First-principles data

dissociation of gas-phase SiFBr<sub>2</sub>I⁺ into SiFBrI⁺ and Br
functional: ωB97M-V//ωB97X-D3(BJ)
remark: not checked against measurements
0 K dissociation energy: 1.64 eV

gas-phase dissociative electron attachment e⁻ + Ir(EtCp)(CO) → Ir(CO)⁻ + EtCp
functional: r²SCAN-D4//ωB97X-D3(BJ)
remark: not checked against measurements; a ground state's spin is unsure
thermodynamic energy threshold E<sub>thr</sub> at 0 K: 1.97 eV

CH<sub>3</sub>NCH* → CH<sub>2</sub>NCH* + H* on Ir(111)
functional: harmonic transition-state theory on r²SCAN+rVV10//rev-vdW-DF2
remark: the same calculation in rev-vdW-DF2 missed its lab check on barriers
log10(k<sub>1</sub>/s⁻¹), forward step, T = 200 °C: 4.9
log10(k<sub>1</sub>/s⁻¹), forward step, T = 300 °C: 6.2
log10(k<sub>1</sub>/s⁻¹), forward step, T = 400 °C: 7.1
log10 of the reverse reaction rate per site in s⁻¹ at unit coverages and 300 °C: 6.8

Ca-Ge co-doped wurtzite GaN with 25% Ca and 25% Ge on the cation sites, stress-free, one quasi-random Ga24Ca12Ge12N48 cell
functional: GGA-PBEsol
remark: not checked against measurements
stiffened longitudinal acoustic velocity along c: 6.85 km s⁻¹

boron nitride [No. 216], Mo incorporated on the B sublattice (Mo<sub>B</sub>)
functional: r²SCAN with HSE06 band edges
remark: less sure for a partly filled d or f shell; the host's gap may be too narrow
(+/0) donor level above the valence band: 4.02 eV
(+/0) donor level below the conduction band: 1.77 eV
(0/-) acceptor level above the valence band: 5.47 eV
(0/-) acceptor level below the conduction band: 0.32 eV

slab model of the tetragonal ZrO<sub>2</sub> (100) surface (P42/nmc, free-standing, 8 cation layers), indexed on a 3.6 × 3.6 × 5.2 Å cell, with 3 NH3 taken up on each face per 37 Å² cell
functional: r²SCAN+rVV10
remark: not checked against measurements
average cation Bader charge in cation layer 1 from the surface (averaged over both surfaces): 2.65 e
average cation Bader charge in cation layer 2 from the surface (averaged over both surfaces): 2.69 e
average cation Bader charge in cation layer 3 from the surface (averaged over both surfaces): 2.68 e
average cation Bader charge in cation layer 4 from the surface (averaged over both surfaces): 2.69 e

am-InGaZnO<sub>4</sub>, Ga atom (bonded to 4 O at 1.81 to 1.86 Å), defect-free, quenched sample 7
functional: LAK on r²SCAN geometries
remark: such values missed their lab check; a learned potential made the glass
quadrupole interaction constant C_Q of the ⁷¹Ga nucleus: -12.5 MHz

amorphous In-Ga-Zn-O (In:Ga:Zn = 1:3:6), O atom (bonded to 2 In and 2 Zn; 3.08 Å from the defect) at an O vacancy (charge +2; the missing O was bonded to 2 In, 1 Ga and 1 Zn; nearest metals In at 2.0 Å, Zn at 2.2 Å, Ga at 2.3 Å, In at 2.7 Å and Zn at 3.3 Å)
functional: r²SCAN
remark: such values missed their lab check; a learned potential made the glass; includes a lasting rearrangement of the glass
oxygen-17 quadrupolar coupling C_Q: -1.40 MHz
asymmetry parameter of the nuclear quadrupole interaction: 0.20

dissociative attachment process e + NbI<sub>2</sub> → I⁻ + NbI in the gas phase
functional: CCSD(T)//ωB97X-D3(BJ)
remark: not checked against measurements
thermodynamic energy threshold E<sub>thr</sub> at 0 K: 0.66 eV

rhodium metal [No. 225], C–C interstitial–interstitial complex, 108-site supercell, 4.67 Å apart, sharing no host neighbours, each C beside 6 Rh
functional: RPBE on rescaled r²SCAN geometries
remark: not checked against measurements
E<sub>b</sub> (positive if bound): -0.020 eV

am-SiO<sub>2</sub> with a surface OH concentration of 4.1 per nm², C atom (in a molecule with no bond to the surface; bonded to N and 2 C; C-N 1.37 Å, C-C 1.40 to 1.41 Å) of intact adsorbed benzotriazole, coverage 0.69 per nm²
functional: HSE06 ΔSCF on r²SCAN+rVV10 geometries
remark: not checked against measurements; one small patch, and a learned potential made the glass; the surface is metastable, as it has a lower form
core-level C 1s binding-energy shift (relative to C bonded to N and 2 C in gaseous benzotriazole, 1.38, 1.40 and 1.41 Å from its heavy neighbours): -0.04 eV

a vacancy of Sn in free-standing monolayer SnS (puckered)
functional: dielectric-dependent range-separated hybrid r²SCAN
remark: one charge is never the lowest in HSE06 (negative U); such values missed their lab check
(+/0) donor level above the valence band: 0.53 eV
(+/0) donor level below the conduction band: 2.56 eV
absolute (+1/0) transition level (vacuum level = 0): -5.14 eV
(0/-) acceptor level above the valence band: 1.69 eV
(0/-) acceptor level below the conduction band: 1.40 eV
absolute (0/-1) transition level (vacuum level = 0): -3.99 eV

wurtzite-type Ga<sub>0.75</sub>Sc<sub>0.25</sub>N with gadolinium substituted on 12.5% of the cation sites, stress-free, one quasi-random Ga30Sc12Gd6N48 cell
functional: GGA-PBEsol
remark: not checked against measurements
static dielectric constant in the c-plane, strain-clamped: 11.90
ε<sub>33</sub>^S (static): 16.00

Ruddlesden-Popper Sr4Ti3O10 with 2 La for Sr and 2 Al for Ti in 2 formula units, lowest arrangement found, stress-free, space group P1, the ideal Ruddlesden-Popper cell's axes a ≤ b
functional: GGA-PBEsol
remark: not checked against measurements
a-axis lattice constant: 3.845 Å
unit cell parameter b: 3.845 Å
c-axis length: 27.889 Å
cell volume per formula unit: 206.13 Å³
mean interoctahedral B–X–B bond angle: 172.4 °
greatest deviation of any interaxial angle from 90°: 0.1 °

gas-phase reaction GaCl(OH)2 → Ga(OH)2 + Cl
functional: ωB97M(2)//PBE0-D3(BJ)
remark: not checked against measurements
enthalpy of bond dissociation at 298 K: 416.3 kJ mol⁻¹

CHNH* → CNH* + H* on Ru(10-15)
functional: r²SCAN+rVV10//rev-vdW-DF2
remark: not checked against measurements
reaction energy relative to isolated adsorbed species, without coadsorbate interactions: -0.65 eV

an extra Cu atom in hydrogenated amorphous carbon (a-C:H) with 36% H, mean over cells' lowest sites
functional: PBEsol on r²SCAN geometries
remark: not checked against measurements; the glass is a bond-switching model
(+/0) donor level above the valence band: 0.64 eV
(0/-) acceptor level above the valence band: 1.91 eV

CH3F adsorbed on Si0.5Ge0.5(100)-(2×1), with one H on each dimer atom, coverage 0.82 per nm², intact
functional: rev-vdW-DF2//r²SCAN+rVV10
remark: not checked against measurements; one random arrangement of the alloy
adsorption energy, negative when adsorption is favourable: -0.22 eV

gas-phase ligand exchange Ru(Me-amd)2(CO)2 + BH3 → RuH(Me-amd)(CO)2 + BH2N(C(CH3)(NCH3))(CH3), Me-amd: N,N'-dimethylacetamidinate
functional: transition-state theory with Eckart tunneling on PBE0-D3(BJ)//ωB97X-D3(BJ)
remark: not checked against measurements; in ωB97M-V at 300 °C it's limited by collisions, so only an upper bound; overstated, as the saddle lies below the reactants; the pair may be trapped as a complex
log₁₀ of the second-order rate constant (cm³ molecule⁻¹ s⁻¹) in the infinite-pressure limit at 100 °C: -9.2
log₁₀ of the second-order rate constant (cm³ molecule⁻¹ s⁻¹) in the infinite-pressure limit at 200 °C: -9.2
log₁₀ of the second-order rate constant (cm³ molecule⁻¹ s⁻¹) in the infinite-pressure limit at 300 °C: -9.3
log₁₀ of the second-order rate constant (cm³ molecule⁻¹ s⁻¹) in the infinite-pressure limit at 400 °C: -9.7

gas-phase reaction SiCl3N(CH3)2 → CH3NCH2 + SiHCl3
functional: PBE0-D3(BJ)
remark: not checked against measurements
reaction enthalpy at 298 K: 176.5 kJ mol⁻¹
entropy change on reaction at a temperature of 298 K and a pressure of 1 bar: 162 J/(mol K)

the gas-phase dissociation TaCl4(OtBu) → TaCl4 + OtBu
functional: r²SCAN-D4//ωB97X-D3(BJ)
remark: not checked against measurements
bond dissociation energy (BDE) at 0 K: 4.23 eV

CH<sub>3</sub>F(a) → CH<sub>3</sub>(a) + F(a) on the Al-terminated (110) face of Al<sub>3</sub>Ti
functional: r²SCAN+rVV10//rev-vdW-DF2
remark: the same calculation in rev-vdW-DF2 missed its lab check; may include the slab's own magnetism
E<sub>a</sub> from the adsorbed reactant: 0.53 eV
apparent activation barrier, referenced to the gas-phase reactant: 0.25 eV

Mo(CH2CCH2)Cp(CO)2 adsorbed on Mo(111)
functional: rev-vdW-DF2
longest C-O bond length in the adsorbate: 1.39 Å

the gas-phase dissociative electron attachment e⁻ + Nb(SiH3)Cl4 → Nb(SiH3)Cl3 + Cl⁻
functional: B2GP-PLYP-D3(BJ)//ωB97X-D3(BJ)
remark: not checked against measurements
thermodynamic energy threshold E<sub>thr</sub> at 0 K: -0.07 eV

beta-silicon nitride [No. 176], Pt interstitial (Pt<sub>i</sub>), net spin 1 μB at charge +1 and 0 μB at charge 0
functional: r²SCAN
remark: such energies were too low in their lab check
vertical photoluminescence energy for electron capture at charge +1: 2.38 eV
vertical defect-to-conduction-band transition energy, initial charge 0: 4.76 eV
vertical luminescence energy for valence-band hole capture, initial defect charge 0: 0.23 eV
optical ionization energy (vertical) for hole detrapping from charge +1: 2.61 eV

gas-phase dissociative electron attachment e⁻ + TaCl(OMe) → TaCl + OCH3⁻
functional: ωB97M-V//ωB97X-D3(BJ)
remark: not checked against measurements; a ground state's spin is unsure; spin-contaminated
thermodynamic energy threshold E<sub>thr</sub> at 0 K: 3.90 eV

initially bare Pt(111), after adsorbing 5.0 Cl per nm², removal of one surface atom as Pt(g), 0.80 nm² cell
functional: rev-vdW-DF2//r²SCAN+rVV10
remark: not checked against measurements; an upper bound
lowest-energy removal cost among the sites examined, any ligands taken off the surface: 6.04 eV

amorphous Al2O3 with 7.2 OH per nm², reaction [CH3O3S]* + MoO2Cl2 → Cl* + [CH3O3S]MoO2Cl at a full inhibitor layer of methanesulfonic acid (bound by MeSO3H + OH* → CH3SO3* + H2O; 3.6 per nm²), less one molecule per cell,, 1.11 nm² cell
functional: r²SCAN+rVV10
remark: not checked against measurements; one patch of a glass that a learned potential made; the slab has a lower form
E<sub>TS</sub> relative to the separated reactants: 0.55 eV
E<sub>TS</sub> − E<sub>IS</sub>, with the adsorbed state as initial state (IS): 1.84 eV
energy of the adsorbed products relative to the separated reactants: -0.88 eV
ΔE<sub>r</sub> for non-interacting reactants going to non-interacting products: 0.69 eV

substitutional N on the O site in amorphous In-Ga-O (In:Ga = 1:1), at an O site originally bonded to Ga at 1.81 Å, In at 2.05 Å, In at 2.21 Å, Fermi level at the conduction band minimum, against ½N2 and ½O2
functional: DD-PBE0
remark: a learned potential made the glass; not checked against measurements, and a related check on crystals missed; a single hole may be bound too weakly; one site in one model
ΔE<sub>f</sub> (charge 0): 4.85 eV

the reactant complex of the gas-phase oxidative addition Ru(CO)4 + NH3 → RuH(NH2)(CO)4, singlet
functional: PBE0-D3(BJ)//ωB97X-D3(BJ)
remark: not checked against measurements
ΔH_298 with respect to the isolated reactants: -93.1 kJ mol⁻¹

gas-phase reaction TaHF4 → TaHF3 + F
functional: a collision-limit estimate on PBE0-D3(BJ)
remark: not checked against measurements
upper bound on log10(k∞/s⁻¹) at 200 °C: -45.3
upper bound on log10(k∞/s⁻¹) at 300 °C: -34.2
upper bound on log10(k∞/s⁻¹) at 400 °C: -26.5

isolated neutral K–K atom pair, lowest electronic state found, head-on collision, by centre-of-mass energy
functional: scalar-relativistic MP2
remark: not checked against measurements
distance of closest approach at 1 eV: 2.437 Å
distance of closest approach at 3 eV: 2.085 Å
distance of closest approach at 10 eV: 1.714 Å
distance of closest approach at 30 eV: 1.371 Å
distance of closest approach at 100 eV: 0.992 Å
distance of closest approach at 300 eV: 0.728 Å